DFT results

C interstitial near the Al$_2$O$_3$/4H-SiC(0001) interface, 5.4 Å into the 4H-SiC from interface 2, the C face, (000-1), of 4H-SiC against Al2O3, bonded to 1 C + 2 Si at charge +2, bonded to 4 Si at charge -2, Fermi level at the VBM of 4H-SiC, against graphite by r2SCAN (remark: one site in one model; the defect moves or rebonds away from this site; its depth differs with its charge; not checked against measurements) -> formation energy (charge -2) 10.68 eV
O_i near the interfaces of HfO$_2$ with a SiO$_2$ interlayer on Si(110), 4.0 Å into the amorphous HfO2 from interface 3, the second interface of SiO2 with HfO2, bonded to 2 Hf + 1 O at charge 0, bonded to 3 Hf at charge -2, Fermi level at the VBM of Si, against O2 molecules by r2SCAN (remark: one site in one model; not checked against measurements) -> formation energy (charge 0) 0.42 eV
SiH3SiHSiH3 adsorbed on Si-terminated IrSi(011) (axes b < a < c) precovered with 8.9 Cl per nm², 1.57 nm² cell by rev-vdW-DF2 (remark: this method missed its lab check on clean surfaces; the layer rearranges into a higher form than its reference, and a lower one may exist) -> formation energy (against SiH4(g) and H2(g)) -0.52 eV
CHCCH on the (100) surface of rhodium by optB88-vdW//rev-vdW-DF2 (remark: the same calculation in rev-vdW-DF2 missed its lab check) -> formation energy (against CH4(g) and H2(g)) 2.92 eV
COOH(ad) on a Mo(321) slab preloaded with 1.8 acac ligands per nm², 1.67 nm² cell, acac: acetylacetonate by r2SCAN+rVV10//rev-vdW-DF2 (remark: the same calculation in rev-vdW-DF2 missed its lab check on clean surfaces; the layer has a lower arrangement that the search missed) -> formation energy (against H2O(g), CH4(g) and H2(g)) 0.34 eV
RhCl(CO) adsorbed on the Si-terminated (011) surface of MnP-type RhSi (axes b < a < c) with 3.8 Cl per nm² adsorbed beforehand, A = 1.58 nm² by RPBE//rev-vdW-DF2 (remark: the same calculation in rev-vdW-DF2 missed its lab check on clean surfaces) -> formation energy (against Rh(s), CH4(g), H2O(g), HCl(g) and H2(g)) 1.15 eV
Al(CH$_3$)F adsorbed on the Al-terminated Ni$_2$Al$_3$(10$\bar{1}$1) surface by rev-vdW-DF2 (remark: this method missed its lab check) -> formation energy (against Al(s), CH4(g), HF(g) and H2(g)) -1.86 eV
N(CH$_3$)$_2$ adsorbed on silicon-terminated Mo$_3$Si(110) after deposition of 11.8 at./nm² of silicon, A = 1.35 nm² by optB88-vdW//rev-vdW-DF2 (remark: the same calculation in rev-vdW-DF2 missed its lab check on clean surfaces; the surface itself rearranges) -> formation energy (against CH4(g), NH3(g) and H2(g)) 0.82 eV, change in adsorption energy from the clean surface (positive if weaker) -0.10 eV
CH$_2$C(CH$_2$)NCHCHN adsorbed on the Al-terminated NiAl(100) surface by r2SCAN+rVV10//rev-vdW-DF2 (remark: the same calculation in rev-vdW-DF2 missed its lab check) -> formation energy (against CH4(g), NH3(g) and H2(g)) 3.81 eV
Zn_Hf point defect close to the interface of amorphous HfO$_2$ on amorphous InGaZnO$_4$, 0.5 Å from interface 2 into the amorphous HfO$_2$ layer, 8 O neighbours, Fermi level at the valence-band maximum of amorphous InGaZnO$_4$, elemental references hcp Zn and hcp Hf by HSE06 (remark: one site in one model; not converged with the cell's size; a hybrid's energy for a metal is a doubtful reference; not checked against measurements) -> formation energy (charge 0) 9.41 eV
O-precovered Ir(111) (9.7 O per nm²) with adsorbed NH$_2$, A = 1.03 nm² by r2SCAN+rVV10//rev-vdW-DF2 (remark: the same calculation in rev-vdW-DF2 missed its lab check on clean surfaces; the layer rearranges into a higher form than its reference, and a lower one may exist; the search may have missed a lower arrangement of the layer) -> formation energy (against NH3(g) and H2(g)) 0.21 eV, change in adsorption energy from the clean surface (positive if weaker) 0.82 eV
interstitial H near the interface of amorphous Al2O3 on monolayer WSe2, 0.4 Å into the monolayer WSe2 from interface 2, bonded to 1 O at charge +1, bonded to 1 Al at charge -1, Fermi level at the VBM of monolayer WSe2, against H2 molecules by HSE06+D3(BJ) (remark: one site in one model; includes a wider rearrangement of the stack; not converged with the cell's size; not checked against measurements) -> formation energy (charge -1) 1.91 eV
self-trapped holes (a peroxide at charge +2) in amorphous In-Zn oxide (In:Zn = 5:1), on atoms within a few Å of an O site at the top of the valence band, originally bonded to In at 2.16 Å, In at 2.16 Å, In at 2.25 Å, In at 2.49 Å, Fermi level at the conduction band minimum, against the perfect film by HSE06 (relaxed in HSE06) (remark: a learned potential made the glass; not checked against measurements, and a related check on crystals missed; one site in one model) -> formation energy (charge +2) 2.25 eV, formation energy (charge +1) 1.38 eV
SiH3SiHSiH3 adsorbed on Ni/Si-terminated NiSi(111) precovered with 1.9 Me-amd per nm², 1.54 nm² cell, Me-amd: N,N'-dimethylacetamidinate by rev-vdW-DF2 (remark: this method missed its lab check on clean surfaces; the layer rearranges into a higher form than its reference, and a lower one may exist; the search may have missed a lower arrangement of the layer) -> formation energy (against SiH4(g) and H2(g)) -0.99 eV
V_C near the interface of SiO$_2$ on the polar faces of 4H-SiC, model 3, 3.2 Å into the 4H-SiC from interface 2, the C face, (000-1), of 4H-SiC against SiO2, at a site bonded to 4 Si, Fermi level at the VBM of 4H-SiC, against graphite by HSE06 (remark: one site in one model; includes a wider rearrangement of the stack; involves a charge that breaks a bond of the interface's own; not checked against measurements) -> formation energy (charge 0) 4.22 eV
CH2CH2NH2 adsorbed on Co/Si-terminated CoSi2(110) by RPBE//rev-vdW-DF2 (remark: the same calculation in rev-vdW-DF2 missed its lab check) -> formation energy (against CH4(g), NH3(g) and H2(g)) 1.68 eV